Computed values

[DFT (LDA)] α-PbO2-type TiO2 with 4 Zr for Ti in 8 formula units, one quasi-random cell, stress-free (remark: the same calculation in r2SCAN+rVV10 missed its lab check; the α-PbO2-type cell is partly reconstructed; these methods wrongly put other TiO2 phases below rutile; the α-PbO2-type cell's phonons weren't tested): energy relative to the rutile phase = -161.1 meV per formula unit
[HSE06 on r2SCAN+rVV10 geometries] anatase-type TiO₂ containing 1 oxygen vacancy and 2 Ti-site Sc for every 8 formula units, relaxed to zero stress, lowest-energy configuration sampled (remark: the same calculation in r2SCAN+rVV10 missed its lab check; the anatase cell is probably only metastable; the anatase cell is partly reconstructed; these methods wrongly put other TiO2 phases below rutile): energy relative to the rutile phase = -23.9 meV per formula unit
[r2SCAN+rVV10] α-PbO₂-type TiO₂ supercell (16 formula units) containing 1 La_Ti and 1 F_O substitutional defects, relaxed to zero stress, lowest-energy configuration sampled (remark: this method missed its lab check; the rutile cell is partly reconstructed; the rutile cell can't hold a distortion that may lower it; the α-PbO2-type cell is partly reconstructed; these methods wrongly put other TiO2 phases below rutile; the α-PbO2-type cell's phonons weren't tested): energy relative to the rutile phase = -53.6 meV per formula unit
[DFT (LDA)] α-PbO₂-type TiO₂ supercell (8 formula units) containing 1 Ga_Ti and 1 Cl_O substitutional defects, relaxed to zero stress, lowest-energy configuration sampled (remark: the same calculation in r2SCAN+rVV10 missed its lab check; these methods wrongly put other TiO2 phases below rutile; the α-PbO2-type cell's phonons weren't tested): energy relative to the rutile phase = 0.2 meV per formula unit
[DFT (LDA)] α-PbO₂-type TiO₂ supercell of 8 formula units with 1 Ti replaced by In and another 1 by P, relaxed to zero stress, lowest-energy configuration sampled (remark: the same calculation in r2SCAN+rVV10 missed its lab check; these methods wrongly put other TiO2 phases below rutile; the α-PbO2-type cell's phonons weren't tested): energy relative to the rutile phase = -43.9 meV per formula unit
[HSE06 on r2SCAN+rVV10 geometries] 8-formula-unit brookite TiO₂ cell containing 2 Lu in place of Ti and 1 vacant O site, relaxed to zero stress, lowest-energy configuration sampled (remark: the same calculation in r2SCAN+rVV10 missed its lab check; the brookite cell is partly reconstructed; these methods wrongly put other TiO2 phases below rutile; the brookite cell's phonons weren't tested): energy relative to the rutile phase = -118.8 meV per formula unit
[HSE06 on r2SCAN+rVV10 geometries] TiO₂ in the α-PbO₂ structure with 4 O replaced by F and 1 titanium vacancy in a cell of 16 formula units, relaxed to zero stress, lowest-energy configuration sampled (remark: the same calculation in r2SCAN+rVV10 missed its lab check; these methods wrongly put other TiO2 phases below rutile; the α-PbO2-type cell's phonons weren't tested): energy relative to the rutile phase = -0.7 meV per formula unit
[DFT-PBEsol] TiO₂ in the α-PbO₂ structure with 2 Ti replaced by Bi and 1 oxygen vacancy in a cell of 12 formula units, relaxed to zero stress, lowest-energy configuration sampled (remark: the same calculation in r2SCAN+rVV10 missed its lab check; the rutile cell is partly reconstructed; the rutile cell can't hold a distortion that may lower it; the α-PbO2-type cell is partly reconstructed; these methods wrongly put other TiO2 phases below rutile; the α-PbO2-type cell's phonons weren't tested): energy relative to the rutile phase = -98.4 meV per formula unit
[HSE06 on r2SCAN+rVV10 geometries] TiO₂ in the α-PbO₂ structure with 2 Ti replaced by Gd and 1 oxygen vacancy in a cell of 16 formula units, relaxed to zero stress, lowest-energy configuration sampled (remark: the same calculation in r2SCAN+rVV10 missed its lab check; the rutile cell is partly reconstructed; the rutile cell can't hold a distortion that may lower it; the α-PbO2-type cell is partly reconstructed; these methods wrongly put other TiO2 phases below rutile; the α-PbO2-type cell's phonons weren't tested): energy relative to the rutile phase = -50.8 meV per formula unit
[r2SCAN+rVV10] TiO₂ in the α-PbO₂ structure with 1 Ti replaced by Be and 1 oxygen vacancy in a cell of 8 formula units, relaxed to zero stress, lowest-energy configuration sampled (remark: this method missed its lab check; the α-PbO2-type cell is partly reconstructed; these methods wrongly put other TiO2 phases below rutile; the α-PbO2-type cell's phonons weren't tested): energy relative to the rutile phase = -13.0 meV per formula unit
[DFT (LDA)] 8-formula-unit anatase TiO₂ cell containing 1 substitutional Lu_Ti and 1 interstitial H_i, relaxed to zero stress, lowest-energy configuration sampled (remark: the same calculation in r2SCAN+rVV10 missed its lab check; these methods wrongly put other TiO2 phases below rutile): energy relative to the rutile phase = -8.7 meV per formula unit
[HSE06 on r2SCAN+rVV10 geometries] α-PbO2-type TiO2 with 1 Sc for Ti and 1 Ta for Ti in 8 formula units, lowest arrangement found, stress-free (remark: the same calculation in r2SCAN+rVV10 missed its lab check; these methods wrongly put other TiO2 phases below rutile; the α-PbO2-type cell's phonons weren't tested): energy relative to the rutile phase = -14.8 meV per formula unit
[HSE06 on r2SCAN+rVV10 geometries] anatase-phase TiO₂ with 1 Ti replaced by Er and 1 O replaced by F in a cell of 8 formula units, relaxed to zero stress, lowest-energy configuration sampled (remark: the same calculation in r2SCAN+rVV10 missed its lab check; these methods wrongly put other TiO2 phases below rutile): energy relative to the rutile phase = -104.9 meV per formula unit
[r2SCAN+rVV10] anatase TiO₂ supercell of 8 formula units with 1 Be and 1 W substituting for Ti, relaxed to zero stress, lowest-energy configuration sampled (remark: this method missed its lab check; the rutile cell is partly reconstructed; these methods wrongly put other TiO2 phases below rutile): energy relative to the rutile phase = 29.8 meV per formula unit
[DFT-PBEsol] anatase-phase TiO₂ with 2 Ti replaced by Sc and 2 O replaced by F in a cell of 8 formula units, relaxed to zero stress, lowest-energy configuration sampled (remark: the same calculation in r2SCAN+rVV10 missed its lab check; these methods wrongly put other TiO2 phases below rutile): energy relative to the rutile phase = -15.0 meV per formula unit
[DFT (LDA)] baddeleyite-type TiO2 with 2 Zr for Ti in 8 formula units, one quasi-random cell, stress-free (remark: not checked against measurements; these methods wrongly put other TiO2 phases below rutile; the baddeleyite-type cell's phonons weren't tested): energy relative to the rutile phase = -81.0 meV per formula unit
[DFT (LDA)] brookite TiO2 with 1 Mg for Ti and 1 O vacancy in 8 formula units, lowest arrangement found, stress-free (remark: the same calculation in r2SCAN+rVV10 missed its lab check; these methods wrongly put other TiO2 phases below rutile; the brookite cell's phonons weren't tested): energy relative to the rutile phase = -16.1 meV per formula unit
[r2SCAN+rVV10] anatase-phase TiO₂ with 1 Ti replaced by In and 1 O replaced by Cl in a cell of 8 formula units, relaxed to zero stress, lowest-energy configuration sampled (remark: this method missed its lab check; functionals give different forms of the anatase cell; these methods wrongly put other TiO2 phases below rutile): energy relative to the rutile phase = 106.1 meV per formula unit
[DFT (LDA)] anatase-type TiO₂ containing 1 oxygen vacancy and 2 Ti-site B for every 8 formula units, relaxed to zero stress, lowest-energy configuration sampled (remark: the same calculation in r2SCAN+rVV10 missed its lab check; the rutile cell is probably only metastable; the anatase cell is probably only metastable; these methods wrongly put other TiO2 phases below rutile): energy relative to the rutile phase = -58.1 meV per formula unit
[DFT-PBEsol] Zr-doped brookite TiO₂ (1 Zr on Ti sites per 8 f.u.), unstressed (remark: the same calculation in r2SCAN+rVV10 missed its lab check; these methods wrongly put other TiO2 phases below rutile; the brookite cell's phonons weren't tested): energy relative to the rutile phase = -48.9 meV per formula unit
[HSE06 on r2SCAN+rVV10 geometries] anatase TiO2 with 1 Al for Ti and 1 interstitial Li in 8 formula units, lowest arrangement found, stress-free (remark: the same calculation in r2SCAN+rVV10 missed its lab check; these methods wrongly put other TiO2 phases below rutile): energy relative to the rutile phase = -129.6 meV per formula unit
[r2SCAN+rVV10] α-PbO₂-type TiO₂ supercell of 8 formula units with 2 Ti replaced by Al and another 1 by Mo, relaxed to zero stress, lowest-energy configuration sampled (remark: this method missed its lab check; these methods wrongly put other TiO2 phases below rutile; the α-PbO2-type cell's phonons weren't tested): energy relative to the rutile phase = -50.3 meV per formula unit
[DFT-PBEsol] α-PbO₂-type TiO₂ supercell of 8 formula units with 2 Ti replaced by Y and another 1 by W, relaxed to zero stress, lowest-energy configuration sampled (remark: the same calculation in r2SCAN+rVV10 missed its lab check; the α-PbO2-type cell is partly reconstructed; these methods wrongly put other TiO2 phases below rutile; the α-PbO2-type cell's phonons weren't tested): energy relative to the rutile phase = -202.3 meV per formula unit
[DFT-PBEsol] anatase TiO2 with 1 Sc for Ti and 1 V for Ti in 8 formula units, lowest arrangement found, stress-free (remark: the same calculation in r2SCAN+rVV10 missed its lab check; these methods wrongly put other TiO2 phases below rutile): energy relative to the rutile phase = -32.4 meV per formula unit